We ran PET-OMat-S (machine-learned potential) on terbium nitride (No. 225) (+1.6% uniaxial strain along [111], other dimensions held) and found that its energy relative to the unstrained cell is 3.861 meV/atom and its uniaxial stress, positive in tension is 4.996 GPa.

When YSi2TaO8 (No. 119) (-1% uniaxial strain along [100]) is calculated with SevenNet-l3i5 (machine-learned potential), the energy relative to the unstrained cell is 1.214 meV/atom and the uniaxial stress, positive in tension is -3.495 GPa.

We ran PBEsol on SiSn (No. 51) (-2.4% biaxial strain in the (001) plane) and found that its energy relative to the unstrained cell is 10.95 meV/atom and its mean in-plane stress, positive in tension is -2.726 GPa.

We ran PBEsol on SnGeSi12 (No. 160) (-1.5% biaxial strain in the (0001) plane) and found that its energy relative to the unstrained cell is 5.978 meV/atom and its mean in-plane stress, positive in tension is -3.061 GPa.

We ran r²SCAN on Ba4Zr3SnO12 (No. 123) (+2% biaxial strain in the (001) plane, other dimensions held) and found that its energy relative to the unstrained cell is 13.64 meV/atom and its mean in-plane stress, positive in tension is 7.040 GPa.

When Mn3SnC (No. 221) (-2.4% biaxial strain in the (111) plane) is calculated with MACE-MPA-0 (machine-learned potential), the energy relative to the unstrained cell is 9.346 meV/atom and the mean in-plane stress, positive in tension is -5.259 GPa.

When Sr2HfSnO6 (I4/m) (-1% uniaxial strain along [110]) is calculated with LDA, the energy relative to the unstrained cell is 1.083 meV/atom and the uniaxial stress, positive in tension is -2.707 GPa.

We ran GFN1-xTB (tight binding) on GaAl5P3As3 (No. 156) (-1% biaxial strain in the (0001) plane) and found that its energy relative to the unstrained cell is 2.001 meV/atom and its mean in-plane stress, positive in tension is -1.508 GPa.

We ran r²SCAN on hexagonal WSi2 (P6222) (-4.5% biaxial strain in the (0001) plane) and found that its energy relative to the unstrained cell is 92.06 meV/atom and its mean in-plane stress, positive in tension is -27.25 GPa.

We ran PET-OMat-S (machine-learned potential) on MgZnSe2 (Cm) (+2.4% uniaxial strain along [001]) and found that its energy relative to the unstrained cell is 2.515 meV/atom and its uniaxial stress, positive in tension is 1.345 GPa.

When baddeleyite titanium dioxide (+3% biaxial strain in the (100) plane) is calculated with rSCAN (remark: doubtful: it includes the strain energy of another functional's geometry), the energy relative to the unstrained cell is 15.00 meV/atom.

We ran Tersoff (force field) on GeSi3 (C2/m) (+1.5% uniaxial strain along [100], other dimensions held) and found that its energy relative to the unstrained cell is 2.607 meV/atom and its uniaxial stress, positive in tension is 2.660 GPa.